* Ca6SnSiO2 (P4/mmm), -1.2% biaxial strain in the (110) plane: DFT (r2SCAN) strain component in the direction normal to (110) 0.557 %
* Ta-Pd compound TaPd7 (No. 139), +1.5% biaxial strain in the (110) plane: DFT (r2SCAN) strain component in the direction normal to (110) -1.146 %
* V-Pd compound VPd7 (No. 139), +2% biaxial strain in the (110) plane: DFT (r2SCAN) strain component in the direction normal to (110) -1.529 %
* Mg5Zr4 (I4/mmm), -1% biaxial strain in the (110) plane: DFT (r2SCAN) strain component in the direction normal to (110) 1.019 %
* Hf-Pd compound HfPd (No. 129), -3% biaxial strain in the (110) plane: DFT (r2SCAN) strain component in the direction normal to (110) 2.254 %
* cadmium germanium diphosphide chalcopyrite, +1.6% biaxial strain in the (110) plane: hybrid DFT (HSE06) strain component in the direction normal to (110) -0.998 %
* chalcopyrite copper aluminium disulphide, -2% biaxial strain in the (110) plane: DFT (r2SCAN) strain component in the direction normal to (110) 1.669 %
* Ta-Ni compound Ta3Ni4 (No. 139), -0.8% biaxial strain in the (110) plane: DFT (r2SCAN) strain component in the direction normal to (110) 0.599 %
* MgSc2Ir (P4/mmm), +1% biaxial strain in the (110) plane: DFT (r2SCAN) strain component in the direction normal to (110) -0.997 %
* Mn-Pd compound MnPd8 (No. 139), -0.5% biaxial strain in the (110) plane: DFT (r2SCAN) strain component in the direction normal to (110) 0.678 %
* Rh-Co-Ni-Ga compound RhCo3Ni2Ga6 (No. 139), -3% biaxial strain in the (110) plane: DFT (r2SCAN) strain component in the direction normal to (110) 4.279 %
* Nb-Cu-Al compound Nb5CuAl4 (No. 123), +1.6% biaxial strain in the (110) plane: DFT (r2SCAN) strain component in the direction normal to (110) -2.610 %